- CsRbCd2Sb2 (#164), bismuth substitutional on antimony (Bi_Sb), substitution level 1/8: HSE06 hybrid DFT theoretical widest gap near the Fermi level 0.529 eV, theoretical gap between filled and empty levels 0.529 eV
- CdZn5S5Se (R3), neutral Se-on-S antisite (site 3 of 3), 48-atom cell: DFT (PBEsol) theoretical widest gap near the Fermi level 1.739 eV, theoretical gap between filled and empty levels 1.739 eV
- Ag2ZnSiO4 (#7), gallium substitutional on zinc (Ga_Zn), substitution level 1/4: HSE06 hybrid DFT theoretical widest gap near the Fermi level 1.990 eV, theoretical gap between filled and empty levels 0.000 eV
- YIn6GaN8 (#111): B1WC theoretical widest gap near the Fermi level 1.347 eV, theoretical gap between filled and empty levels 1.347 eV